First-principles data

Q: What does DFT-r2SCAN give for F_O in low-density a-InGaZnO$_4$ (4.75 g/cm³) (O site originally coordinated by Ga (1.82 Å) and two In (2.15 and 2.16 Å)) (remark: a learned potential made the glass; not checked against measurements; one site in one model; includes a lasting rearrangement of the glass)?
A: The transition level below conduction band (+1/-1) is -0.26 eV.

Task: estimate the DFT-r2SCAN result for N on O's site in amorphous In-Ga-Zn oxide (In:Ga:Zn = 1:4:1) (at an O site originally bonded to Ga at 1.82 Å, Ga at 2.03 Å, Ga at 2.18 Å, In at 2.34 Å) (remark: a learned potential made the glass; not checked against measurements, and a related check on crystals missed; a single hole may be bound too weakly; one site in one model).
Answer: transition level below conduction band (+1/0) 1.30 eV, transition level below conduction band (0/-1) 1.14 eV, transition level above valence band (+1/0) 0.68 eV and transition level above valence band (0/-1) 0.83 eV

Q: What does DFT-HSE06 give for the O-site Cl dopant in amorphous InGaZnO (In/Ga/Zn = 4/2/3) (O site originally coordinated by two Ga at 1.89 and 1.92 Å and two In at 2.29 and 2.30 Å) (remark: a learned potential made the glass; not checked against measurements; one site in one model; includes a lasting rearrangement of the glass)?
A: The transition level below conduction band (+1/-1) is -1.12 eV.

Q: What does HISS give for the O-site N dopant in amorphous InGaZnO (In/Ga/Zn = 3/1/1) (O site originally coordinated by two Zn at 2.00 and 2.06 Å and two In at 2.12 and 2.21 Å) (remark: a learned potential made the glass; not checked against measurements, and a related check on crystals missed; one site in one model)?
A: The transition level below conduction band (+1/-1) is 1.00 eV and the transition level above valence band (+1/-1) is 2.01 eV.